Calculated properties

- baddeleyite (zirconium dioxide), Ag(Zr), net spin 1 μB at charge -2 and 0 μB at charge -3: r²SCAN (remark: such energies were too low in their lab check) vertical emission energy if radiative (electron capture at charge -2) 0.85 eV, vertical photoionization energy (electron release from charge -3) 2.87 eV
- thermal ALD of Rh on Rh(100) from Rh(acac)(cod), then B2H6, doses: 10 Pa for 2 s then 100 Pa for 10 s, with 5 s purges, acac: acetylacetonate, cod: 1,5-cyclooctadiene: a mean-field microkinetic model on r2SCAN+rVV10//rev-vdW-DF2 (worse than guessing on published processes) (remark: this model missed its lab check; the model has no sink for the precursor's carbon, so any that stays limits growth; saturation is unsure, as dense layers rebuild the surface; no growth of Rh, with solid B favoured; that may be false, as this functional puts deposition too far uphill) net Rh growth per cycle (100 °C) 0.00 atoms/nm², net Rh growth per cycle (200 °C) 0.00 atoms/nm², net Rh growth per cycle (300 °C) 0.00 atoms/nm², net Rh growth per cycle (400 °C) 0.00 atoms/nm²
- reduced-density amorphous InGaZnO4 (ρ = 5.53 g cm⁻³), O atom (of a hydroxyl; neighbours Ga at 1.95 Å (which has 4 O), Zn at 1.98 Å (4 O); H at 1.002 Å; 1.0 Å from the defect) at interstitial H (charge +1; as a hydroxyl; nearest metals Ga at 2.3 Å, Zn at 2.3 Å, Zn at 2.7 Å, Ga at 2.8 Å and In at 3.0 Å): HSE06 ΔSCF on r2SCAN geometries (remark: a learned potential made the glass; without the cell's charged background, about 0.2 eV higher per unit of positive charge) core-level O 1s binding-energy shift (relative to its element's mean in the defect-free film) 1.27 eV
- amorphous oxide of In and Ga in the atomic ratio 2:1, O atom (bonded to 4 In; 3.12 Å from the defect) at an O vacancy holding two H (charge 0; as two H on metals; the missing O was bonded to 2 In and 2 Ga; nearest metals In at 1.9 Å, Ga at 2.1 Å, In at 2.1 Å, Ga at 2.9 Å and Ga at 3.4 Å): LAK on r2SCAN geometries (remark: such values missed their lab check; a learned potential made the glass; includes a lasting rearrangement of the glass) quadrupole coupling C_Q of ¹⁷O 1.45 MHz
- amorphous oxide of Ga and Zn in the atomic ratio 1:1, O atom (bonded to 2 Ga and 1 Zn; 2.99 Å from the defect) at an O vacancy with one H 2.2 Å away (charge -1; as H on metal; the missing O was bonded to 1 Ga and 3 Zn; the metals nearest to the vacant site are Ga at 1.5 Å, Zn at 1.7 Å, Zn at 1.8 Å, Zn at 2.0 Å and Ga at 3.3 Å): r²SCAN (remark: such values missed their lab check; a learned potential made the glass; metals trap two of the electrons) quadrupole coupling C_Q of ¹⁷O 4.22 MHz, field-gradient asymmetry η 0.56
- Au atom occupying an W site in amorphous W50Si20N30, mean over sites: PBEsol on r2SCAN geometries (remark: not checked against measurements; a learned potential made the glass; some hops differ from the host atom's; only 1 site gave a value; sites were chosen for an easy hop of the host's atom) binding energy to a neighbouring W vacancy (positive if they attract) 0.44 eV, activation energy of the vacancy hop relative to W's own (barrier difference less binding) -1.98 eV
- a-InGaZnO (In:Ga:Zn = 3:2:1), In atom (with a share of the trapped electrons; neighbours O at 2.27, 2.29, 2.31 and 2.42 Å; nearest metal Ga at 2.85 Å; 1.67 Å from the defect) at an O vacancy holding one H (charge -1; as H on metal; the missing O was bonded to 1 In, 1 Ga and 1 Zn; nearest metals In at 1.7 Å, Ga at 1.8 Å, Ga at 2.7 Å, Ga at 3.1 Å and In at 3.7 Å): r2SCAN ΔSCF (remark: not checked against measurements; a learned potential made the glass; metals trap two of the electrons, and in HSE06 such forms are almost never as stable as charge +1; includes a lasting rearrangement of the glass; without the cell's charged background, about 0.2 eV higher per unit of positive charge) core-level In 3d binding-energy shift (relative to its element's mean in the defect-free film) -0.14 eV
- amorphous oxide of In and Zn in the atomic ratio 1:5, Zn atom (bonded to 3 O; 3.05 Å from the defect) at an O vacancy (charge 0; the missing O was bonded to 1 In and 3 Zn; nearest metals Zn at 1.7 Å, Zn at 1.9 Å, Zn at 2.0 Å, In at 2.6 Å and Zn at 3.1 Å): HSE06 on r2SCAN geometries (remark: such values missed their lab check; a learned potential made the glass; it may ionize in a larger cell) quadrupole coupling C_Q of ⁶⁷Zn 50.8 MHz
- β-Si3N4(10-10) with 4.5 NH2 and 4.5 NH per nm², band of the antisymmetric C-H stretch of CH3 bonded to N (the 3rd highest in wavenumber of 3 such; one mode per cell) at the reacting site after the step N-H* + Hf(NMe2)4 → N-Hf(NMe2)3* + HNMe2, 1.3 nm² cell: PBEsol (remark: not checked against measurements; the product may have lower forms; rough, from few k-points) infrared intensity (per cell, summed over both in-plane directions) 140 km/mol
- fluorinated monoclinic HfO2(-111), with 18.3 F per nm², surface F atom (bonded to 2 Hf; 3.1 Å below the adsorbate-free surface's top heavy atom) beside intact adsorbed TaCl5, coverage 0.76 per nm²: r2SCAN ΔSCF on r2SCAN+rVV10 geometries (remark: its lab check passed, but had no case like this; the surface is metastable, as it has a lower form; partly dissociated, with a bond stretched by over 18%; a bond of the surface opens) core-level F 1s binding energy (from the vacuum level of the adsorbate-free surface, calibrated to one measured line) 693.39 eV
- dissociation of adsorbed cyclo[CH2CH2CH2CH2CH2CH] into adsorbed cyclo[CH2CH2CH2CH2CHCH] and adsorbed H on the Mo/Si-terminated tetragonal MoSi2(110) slab: rev-vdW-DF2 (remark: this method missed its lab check; the barrier may be too low, as DFT didn't follow the whole path) activation barrier from the adsorbed reactant 0.70 eV
- beta-gallium(III) oxide, C(O)–Ti(Ga) complex, charge 0, spin 1/2, on the Ga site with 6 O at a mean 2.00 Å and the O site with 3 Ga at a mean 1.87 Å, about Cs symmetry, nucleus: O with 3 Ga at 1.87 to 2.08 Å and 1 Ti at 2.14 Å, 2.86 Å from the atom with the most spin, mean of 2 alike: PBEsol on HSE06 geometries (remark: this charge is never the stable one) isotropic ¹⁷O hyperfine coupling a -3.28 MHz, axial ¹⁷O hyperfine coupling b (A∥ = a + 2b) -1.86 MHz, quadrupole coupling eQVzz/h of ¹⁷O -2.54 MHz, net spin on the atom (in its Voronoi cell) 0.011 electrons